First-principles data

As measured, Cu2S (Fm-3m) has a density of 5.6 g/cm³ (β, cubic CaF2 type). As measured, Cu2S (phase not stated) has a cohesive energy of 3.55 eV per atom (heats of formation). Calculations on copper(I) sulfide (Cu2S) (Fm-3m, #225) with DFT-r2SCAN yield a density of 6.26 g/cm³, an energy above competing phases of 97 meV/atom, a cohesive energy of 3.71 eV/atom and a states at Fermi level of 0.01 per eV per atom. With DFT-r2SCAN, we obtain for Al4 O8 Sn1 (C2/m, #12) a shear modulus of 79 GPa and a Young's modulus of 204 GPa. With DFT-r2SCAN, we obtain for the (001) surface plane of As1 Ga3 Ta2 (Amm2, #38) a surface energy of 1.18 J/m2. With DFT-r2SCAN, we obtain for Ge1 Ir5 (C2/m, #12) a volume of 14.2 Å³/atom. Calculations on Hg1 Pd3 (P63/mmc, #194) with DFT-r2SCAN yield a shear modulus of 27 GPa and a Young's modulus of 77 GPa. Calculations on Ac1 P1 S1 (Pnma, #62) with r2SCAN+rVV10 yield a volume of 25.3 Å³/atom. With DFT-r2SCAN, we obtain for Ba6Ca4V6O25 (P-3) a volume of 15.7 Å³/atom. Calculations on a neutral oxygen-site vacancy in B2 Bi1 O6 Sc1 (R-3, #148) with DFT-r2SCAN yield a change of the net moment by a vacancy of 0.00 μB. Calculations on Ba2MgTe3 (Pnma) with DFT-r2SCAN yield a net moment of 0.00 μB/atom. Calculations on C12 Sn9 Ta7 Ti11 (P31m, #157) with DFT-r2SCAN yield a density of 8.83 g/cm³, an energy above competing phases of 18 meV/atom and a states at Fermi level of 0.40 per eV per atom. With DFT-HSE06, we obtain for Al1 Cd2 Li1 S6 Zn2 (P21, #4) a calculated band gap of 3.38 eV. Calculations on La2 S2 Te1 (P-3m1, #164) with r2SCAN+rVV10 yield a shear modulus of 25 GPa and a Young's modulus of 66 GPa.